DFT results

Formula  Case  Theory  Remark  ⁷¹Ga quadrupolar coupling constant C_Q [MHz]  ηQ
amorphous InGaZnO4  Ga atom (with a share of the trapped electrons; neighbours O at 1.90, 1.95 and 2.03 Å; nearest metal Zn at 2.57 Å; 1.79 Å from the defect) at an O vacancy holding one H (charge -1; as H on metal; the missing O was bonded to 2 Ga and 1 Zn; nearest metals Zn at 1.6 Å, Ga at 1.8 Å, Ga at 1.9 Å, Zn at 3.2 Å and In at 3.3 Å)  r2SCAN  such values missed their lab check; a learned potential made the glass; it may ionize in a larger cell; metals trap two of the electrons, and in HSE06 such forms are almost never as stable as charge +1  -27.2  0.54
amorphous Ga₂O₃ (a-Ga₂O₃)  Ga atom (bonded to 4 O; to 5 O without the defect; 2.78 Å from the defect) at interstitial H (charge -1; as a hydroxyl; nearest metals Ga at 2.6 Å, Ga at 2.6 Å, Ga at 2.8 Å, Ga at 2.9 Å and Ga at 3.1 Å)  r2SCAN  such values missed their lab check; a learned potential made the glass; metals trap two of the electrons, and in HSE06 such forms are almost never as stable as charge +1; includes a lasting rearrangement of the glass  25.5  0.26